DFT results

CuAl2 [I4/mcm], randomly placed Al atoms on Cu sites, 11.9 per 100 lattice sites, or 36% of the Cu sites by DFT-PBEsol → typical nearest-neighbour Cu–Cu separation 2.50 angstrom, typical d$_{NN}$(Cu→Al) 2.47 angstrom, typical nearest-neighbour Al–Al separation 2.67 angstrom